DFT results

Compound	Space group	Case	Functional	Remark	Work function Φ [eV]
tetragonal Ir4TiSc3	P4/mmm	(110) facet, 6.6 Å film	HISS	-	4.34
orthorhombic Al3Ir	Cmcm	(010) facet, 9.5 Å film	r2SCAN+rVV10	-	4.56
PtSSe	-	Cl_{Se} in a sheet, 1 in 12	r2SCAN+SOC	doubtful	5.09
Pd2AuAg2In2	C2/m	(100) surface, 4.6 Å film	PBEsol	-	4.27
AlCo3Sc2	-	(10-10)-cut slab, about 9 Å thick (on the ordered crystal's own axes)	HSE06	doubtful	3.56
hexagonal GaScMg	P63/mmc	(10-10) facet, 16.4 Å film	PBEsol	-	3.82
Ti2Sn	I4/mmm	(001) surface, 4.5 Å film	PBEsol	-	3.42
tetragonal CuRhTi6	I4/mmm	(100) facet, 4.3 Å film	r2SCAN	-	4.05
Ta5Se2	-	neutral Se vacancy in a sheet, 28-atom cell	r2SCAN	doubtful	3.86
orthorhombic SnZr2	Pnma	(001) facet, 9.1 Å film	LDA	-	3.16
Pt5Ag	P4/mmm	(110) surface, 7.8 Å film	r2SCAN	-	5.43
Cu8AuNi2	-	(001)-cut slab, about 11 Å thick (on the ordered crystal's own axes), with Ag for the outermost Cu	HSE03	-	4.13
hexagonal BiGa3	P63/mmc	(0001) facet, 11.5 Å film	PBEsol	-	4.16
tetragonal MoW8	I4/mmm	(110) facet, 20.0 Å film	SCAN+rVV10	-	4.95
Sc2Cu2Bi	P4/mbm	(101) surface, 6.7 Å film	LDA	-	3.02
tetragonal Ag2Mg4Sr	P42/mnm	(001) facet, 6.8 Å film	vdW-DF-C09	-	2.84